Simulation summary

1. Mg4Ga5 [C2/m]: r2SCAN meta-GGA bulk modulus 54 GPa
2. ZnInGaSe2S2 [C2]: r2SCAN meta-GGA bulk modulus 42 GPa
3. La2MnRh3As4 [P-4m2]: r2SCAN meta-GGA bulk modulus 121 GPa
4. GdOs2CP [Cmcm]: r2SCAN meta-GGA bulk modulus 226 GPa
5. La2PdAuZn4 [Amm2]: r2SCAN meta-GGA bulk modulus 81 GPa
6. Sr2Pt3AlSi4 [P-4m2]: r2SCAN meta-GGA bulk modulus 118 GPa
7. MnTiVSe4 [Cm]: r2SCAN meta-GGA bulk modulus 60 GPa
8. Hg3ZnSe4 [I-42m]: r2SCAN+rVV10 bulk modulus 56 GPa
9. enargite-type copper selenophosphate: r2SCAN meta-GGA bulk modulus 72 GPa
10. PdGaCrO6 [P42nm]: r2SCAN meta-GGA bulk modulus 233 GPa
11. V2RuRh3 [P2/m]: r2SCAN meta-GGA bulk modulus 261 GPa
12. Na3SbSe3 [P213]: r2SCAN+rVV10 bulk modulus 24 GPa
13. Ti8FeAg3 [P4/mmm]: r2SCAN meta-GGA bulk modulus 129 GPa
14. MnPt2Cu [P4/mmm]: r2SCAN meta-GGA bulk modulus 194 GPa
15. Sc6Cu7Zn16 [Fm-3m]: r2SCAN meta-GGA bulk modulus 108 GPa
16. Sr4Cu3Mn2O4S4 [Ibam]: r2SCAN meta-GGA bulk modulus 93 GPa